Computed values

| Compound | Functional | Eckart tunneling factor at the highest transition state (100 °C) | Eckart tunneling factor at the highest transition state (200 °C) | Eckart tunneling factor at the highest transition state (300 °C) | Eckart tunneling factor at the highest transition state (400 °C) |
|---|---|---|---|---|---|
| reaction of SnH3Cl with H2 to form SnH4 and HCl in the gas phase | ωB97M-V//ωB97X-D3(BJ) | 2.1 | 1.6 | 1.3 | 1.2 |
| the gas-phase abstraction NbF5 + GeH3 → NbF4 + GeH3F | ωB97M-V//ωB97X-D3(BJ) | 1 | 1 | 1 | 1 |
| formation of Nb(CH2)(CH3)2Cl2 and CH4 from Nb(CH3)3Cl2 and CH3 via gas-phase abstraction | ωB97M-V//ωB97X-D3(BJ) | 5.2 | 2.7 | 1.9 | 1.6 |
| gas-phase protolysis Ru(C2H5)Cp(CO)2 + CH3SH → Ru(CH3S)Cp(CO)2 + C2H6 | ωB97M-V//ωB97X-D3(BJ) | 1.9 | 1.4 | 1.3 | 1.2 |
| the gas-phase abstraction MoOCl3 + SiCl3 → MoOCl2 + SiCl4 | ωB97M-V//ωB97X-D3(BJ) | 1 | 1 | 1 | 1 |
| reaction WBr5(g) + SiH2Cl2(g) → W(SiHCl2)Br4(g) + HBr(g) | ωB97M-V//ωB97X-D3(BJ) | 1 | 1 | 1 | 1 |
| gas-phase abstraction Sc(N(CH3)2)3 + CH3 → Sc(CH3NCH2)(N(CH3)2)2 + CH4 | ωB97M-V//ωB97X-D3(BJ) | 1.1 | 1.1 | 1 | 1 |
| gas-phase transfer of the allyl ligand from CpMo(CO)2(allyl) to SiH(CH3)3, yielding CpMo(CO)2H and Si(CH2CHCH2)(CH3)3 | ωB97M-V//ωB97X-D3(BJ) | 1 | 1 | 1 | 1 |
| ligand redistribution Al(CH3)2Cl(g) + SiH2I2(g) → Al(CH3)ClI(g) + SiH2ICH3(g) | ωB97M-V//ωB97X-D3(BJ) | 1 | 1 | 1 | 1 |
| reaction of TaCl4F with HF to form TaCl3F2 and HCl in the gas phase | ωB97M-V//ωB97X-D3(BJ) | 1 | 1 | 1 | 1 |
| ligand redistribution Ti(CH3)Cl3(g) + SiH2Cl2(g) → TiHCl3(g) + SiHCl2CH3(g) | ωB97M-V//ωB97X-D3(BJ) | 1 | 1 | 1 | 1 |
| ligand redistribution NbH2F3(g) + AlH3(g) → NbH3F2(g) + AlH2F(g) | ωB97M-V//ωB97X-D3(BJ) | 1 | 1 | 1 | 1 |
| reaction of RuF5 with CH3OH to form Ru(CH3O)F4 and HF in the gas phase | ωB97M-V//ωB97X-D3(BJ) | 1 | 1 | 1 | 1 |
| reaction of SiH2Cl2 with HBr to form SiHBrCl2 and H2 in the gas phase | ωB97M-V//ωB97X-D3(BJ) | 1.6 | 1.3 | 1.2 | 1.1 |
| reaction of Ni(CH2CHCH2)2 with HI to form Ni(CH2CHCH2)I and CH3CHCH2 in the gas phase | ωB97M-V//ωB97X-D3(BJ) | 1.1 | 1.1 | 1 | 1 |
| reaction of MoCl3F2 with HF to form MoCl2F3 and HCl in the gas phase | ωB97M-V//ωB97X-D3(BJ) | 1 | 1 | 1 | 1 |